Within DFT (LDA), Mg2Cu2PAs [P-6m2] is found to have a volume of 16 Å^3/atom.

hexagonal Sc<sub>3</sub>O [#182] (+1.5% (0001) biaxial strain) was studied in DFT (r2SCAN), where its a equals 5.734 angstrom, its lattice parameter c equals 5.173 angstrom, its mass density equals 3.402 g cm⁻³, its nearest-neighbor distance averaged over all atoms equals 2.264 angstrom, its shortest O–neighbor distance in the first coordination shell equals 2.264 angstrom and its d<sub>max</sub> from O to its first coordination shell equals 2.264 angstrom.

tetragonal Hg<sub>2</sub>PoTe [#123] (under uniaxial strain of +3% in the [110] direction) was studied in HSE12, where its DOS near E<sub>F</sub> (about ±0.2 eV) equals 0.449 states/eV per atom, its mean Fermi speed equals 7.864 10⁵ m/s and its longitudinal stress in uniaxial tension (+) or compression (−) equals 2.118 GPa.

Within GFN1-xTB (tight binding), orthorhombic ordered In<sub>0.8</sub>Ga<sub>0.2</sub>P<sub>0.8</sub>Sb<sub>0.2</sub> [#44] (remark: without LO-TO splitting) is found to have a top zone-centre optical mode of 351 cm^-1.

FeBiO4 [I41md] was studied in hybrid DFT (HSE06) (remark: doubtful: it includes the strain energy of another functional's geometry), where its E<sub>form</sub> equals -1.0 eV per atom.

Within DFT (LDA), Zr2TaTe6 [C2/m] is found to have a DOS near E<sub>F</sub> (about ±0.2 eV) of 0.480 states/eV per atom.

Within rev-vdW-DF2, triclinic Te<sub>2</sub>O<sub>3</sub>F<sub>2</sub> [#2] (under uniaxial strain of +1.2% in the [100] direction) is found to have a strong-absorption edge at α = 10 × 10⁴ cm⁻¹ of 3.531 eV, a 589 nm reflectivity of 16.74 %, a refractive index at 589 nm of 2.385, an extinction coefficient at 589 nm of 0.000, a refractive index at 193 nm of 2.116 and an extinction coefficient at 193 nm of 1.451.

monoclinic OsAsP [#10] was studied in SevenNet-l3i5 (machine-learned potential), where its E<sub>form</sub> equals -0.3 eV per atom.

orthorhombic LiCoCl<sub>3</sub> [#36] was studied in rev-vdW-DF2, where its E<sub>form</sub> equals -1.2 eV per atom.

orthorhombic HfRh<sub>5</sub> [#65] (-1% (001) biaxial strain) was studied in hybrid DFT (HSE06), where its calculated band gap equals 0.0 eV.

Within WC, Sr2BiNbO6 [C2/m] is found to have a hole effective mass (harmonic mean over directions) of 0.480 m0.

Within DFT-PBEsol, tetragonal LaIrSiP [#129] (remark: without LO-TO splitting) is found to have a top zone-centre optical mode of 528 cm^-1.

Within MGGAC, orthorhombic Ag<sub>2</sub>MgGeS<sub>2</sub>Se<sub>2</sub> [#42] is found to have a calculated direct band gap of 1.407 eV.

Within DFT-PBEsol, rhombohedral ordered Hg<sub>0.25</sub>Zn<sub>0.75</sub>Se<sub>0.75</sub>Te<sub>0.25</sub> [#160] (remark: doubtful: the gap is so narrow that the bands may be crossed or inverted) is found to have a calculated band gap of 0.1 eV.

Measurements on LuTaO4 (phase not stated) at ambient pressure find a density of 9.75 g/cm³. tetragonal LuTaO<sub>4</sub> [#88] (under an applied pressure of 20 GPa) was studied in DFT (r2SCAN), where its a equals 5.002 angstrom, its lattice parameter c equals 10.29 angstrom, its mass density equals 10.83 g cm⁻³, its nearest-neighbor distance averaged over all atoms equals 1.937 angstrom and its average nearest-neighbor distance at the 8-coordinate Lu site equals 2.234 angstrom.

triclinic C<sub>14</sub>H<sub>14</sub>F<sub>2</sub>N<sub>2</sub>OZn [#2] was studied in DD-RSH-CAM, where its calculated direct band gap equals 4.394 eV.

monoclinic Pb<sub>2</sub>ZnSn<sub>3</sub>S<sub>6</sub> [#12] (constrained to the Pb<sub>2</sub>CdSn<sub>3</sub>S<sub>6</sub> lattice) was studied in hybrid DFT (HSE06), where its calculated direct band gap equals 1.002 eV and its median of the optical transition energies equals 3.264 eV.

cubic FeIr<sub>2</sub>Ga [#225] (under an applied pressure of 6 GPa) was studied in BLYP, where its calculated band gap equals 0.0 eV.

Within hybrid DFT (HSE06), rhombohedral Cd<sub>6</sub>Zn [#148] is found to have a K<sub>0</sub> of 43 GPa.

Within DFT (r2SCAN), tetragonal Co<sub>2</sub>TiSi<sub>2</sub> [#139] is found to have a DOS near E<sub>F</sub> (about ±0.2 eV) of 0.486 states/eV per atom.

Within r²SCAN+D3(BJ)-ATM, orthorhombic V<sub>2</sub>Al [#63] is found to have an E<sub>form</sub> of -0.2 eV per atom.

Hg2SnS2Te [I4/mmm] (at 4.5 GPa) was studied in DFT (r2SCAN), where its a equals 4.147 angstrom, its lattice parameter c equals 16.29 angstrom, its mass density equals 8.434 g cm⁻³, its nearest-neighbor distance averaged over all atoms equals 2.640 angstrom, its shortest Sn–neighbor distance in the first coordination shell equals 2.712 angstrom and its d<sub>max</sub> from Sn to its first coordination shell equals 2.933 angstrom.

Within DFT (r2SCAN), tetragonal Ti<sub>2</sub>Cr<sub>2</sub>N<sub>3</sub> [#139] ([110]–[001] shear strain: +6.75%) is found to have a DOS near E<sub>F</sub> (about ±0.2 eV) of 0.598 states/eV per atom, an E<sub>strain</sub> of 18.61 meV atom⁻¹ and a shear stress component of 9.062 GPa.

Within DFT (r2SCAN), cubic Fe<sub>3</sub>CuN [#221] is found to have a volume of 11 Å^3/atom.